{"compound": "Mg2ThI6", "space_group": "P3m1", "method": "r2SCAN+rVV10", "volumetric mass density [g cm⁻³]": 5.48, "energy relative to competing phases [meV per atom]": 4, "cohesive energy of the solid [eV per atom]": 3.31}
{"compound": "Pb2Mn7O9", "space_group": "Immm, orthorhombic", "method": "r2SCAN+U", "volumetric mass density [g cm⁻³]": 6.77, "energy relative to competing phases [meV per atom]": 66, "N(E_F) [per eV per atom]": 0.19}
{"compound": "ScPtB2", "space_group": "Pnma, orthorhombic", "method": "DFT-r2SCAN", "volumetric mass density [g cm⁻³]": 9.17, "energy relative to competing phases [meV per atom]": 97, "cohesive energy of the solid [eV per atom]": 6.27, "N(E_F) [per eV per atom]": 0.25}
{"compound": "In3GaS4", "space_group": "P-6m2, hexagonal", "method": "DFT-r2SCAN", "volumetric mass density [g cm⁻³]": 4.29, "cohesive energy of the solid [eV per atom]": 3.43}
{"compound": "LuAuSi", "space_group": "P-6m2, hexagonal", "method": "DFT-r2SCAN", "volumetric mass density [g cm⁻³]": 11.66, "energy relative to competing phases [meV per atom]": -23, "cohesive energy of the solid [eV per atom]": 4.96, "N(E_F) [per eV per atom]": 0.14}
{"compound": "Na2SnSiO5", "space_group": "P4/nmm", "method": "DFT-r2SCAN", "volumetric mass density [g cm⁻³]": 4.09, "energy relative to competing phases [meV per atom]": 38, "cohesive energy of the solid [eV per atom]": 4.99}
{"compound": "BaIn2Se4", "space_group": "Cccm, orthorhombic", "method": "DFT-PBE", "volumetric mass density [g cm⁻³]": 4.93, "energy relative to competing phases [meV per atom]": 8, "cohesive energy of the solid [eV per atom]": 3.47}
{"compound": "LiCeBi2", "space_group": "P4/nmm, tetragonal", "method": "DFT-r2SCAN", "volumetric mass density [g cm⁻³]": 8.42, "energy relative to competing phases [meV per atom]": -17, "cohesive energy of the solid [eV per atom]": 3.35, "N(E_F) [per eV per atom]": 0.48}
{"compound": "Sr2NiOsO6", "space_group": "I4/m, tetragonal", "method": "DFT-r2SCAN", "volumetric mass density [g cm⁻³]": 7.16, "energy relative to competing phases [meV per atom]": -32, "cohesive energy of the solid [eV per atom]": 5.42, "N(E_F) [per eV per atom]": 0.46}
{"compound": "LaNi2P4", "space_group": "I4/mmm", "method": "DFT-r2SCAN", "volumetric mass density [g cm⁻³]": 5.42, "energy relative to competing phases [meV per atom]": 45, "cohesive energy of the solid [eV per atom]": 4.65, "N(E_F) [per eV per atom]": 0.24}
{"compound": "antiperovskite Fe3NiN", "method": "DFT-r2SCAN", "volumetric mass density [g cm⁻³]": 7.47, "energy relative to competing phases [meV per atom]": 54, "cohesive energy of the solid [eV per atom]": 4.74, "N(E_F) [per eV per atom]": 0.73}
{"compound": "Ni3TeO6 (nickel orthotellurate)", "space_group": "P1, triclinic", "method": "r2SCAN+U", "volumetric mass density [g cm⁻³]": 6.25, "energy relative to competing phases [meV per atom]": 31}